We ran r2SCAN on CN6Si2Y2 (Immm, orthorhombic) and found that its cell volume per atom is 16.1 Å^3/atom.

We ran PET-MAD-S 1.6 (machine-learned potential) on Nb2Pd3Zn6Zr (Imm2, orthorhombic) and found that its arithmetic mean of the Voigt and Reuss shear moduli is 35.18 GPa, its modulus of elasticity (Hill average) is 97.40 GPa, its Voigt-Reuss-Hill Poisson ratio ν_VRH is 0.384, its longitudinal acoustic velocity (polycrystalline average) is 4.591 km/s, its shear sound speed (polycrystalline) is 1.991 km/s and its Debye temperature (elastic) is 269.1 K.

We ran HSE06+D3 on Sn3H12GaN (R3m) and found that its calculated density is 2.886 g/cc, its ⟨dNN⟩ is 1.693 Å, its a-axis lattice constant is 11.28 Å, its c-axis lattice parameter is 7.084 Å and its average nearest-neighbor distance at the 3-coordinate Sn site is 1.699 Å.

When Al2Ru7 (P-3m1, trigonal) is calculated with LDA, the magnetization M is 0.15 μB per atom.

When GeSbTa (P4/nmm, tetragonal) is calculated with PET-OMat-S (machine-learned potential), the arithmetic mean of the Voigt and Reuss shear moduli is 71.87 GPa, the modulus of elasticity (Hill average) is 181.3 GPa, the stiffness matrix element C11 is 178.5 GPa, the stiffness matrix element C12 is 108.6 GPa, the stiffness matrix element C13 is 73.50 GPa and the stiffness matrix element C33 is 279.1 GPa.

When BaLa2O2 (I4/mmm) is calculated with r2SCAN, the density of states within about 0.2 eV of the Fermi energy is 0.881 states/eV per atom.

We ran rVV10 on 1T-vanadium(IV) sulfide (P-3m1, trigonal) and found that its cell volume per atom is 17.7 Å^3/atom.

We ran PBEsol on Sc2Se3 (scandium sesquiselenide) (R-3, rhombohedral) and found that its theoretical lowest direct bandgap is 0.986 eV. In experiments on Sc2Se3 (Fddd), the band gap is 2.13 eV.

We ran LDA on Al2InS2Se2 (Cm, monoclinic) (remark: doubtful: it includes the strain energy of another functional's geometry) and found that its E_form is -0.76 eV per atom.

We ran PET-OMat-S (machine-learned potential) on BaBi10Sr (C2/m, monoclinic) (+4.5% shear strain between [010] and [100]) (remark: doubtful: it relaxed to a cell whose proportions differ from the given one's by over 8%) and found that its lowest ω_opt(Γ) (< 0 if imaginary) is 17.16 1/cm.

When LaLu3S8 (P1, triclinic) is calculated with AM05 (remark: doubtful: it includes the strain energy of another functional's geometry), the E_form is -1.63 eV per atom.

We ran MACE-MPA-0 (machine-learned potential) on Br6CdCsLu (P312, trigonal) and found that its lowest ω_opt(Γ) (< 0 if imaginary) is 33.30 1/cm.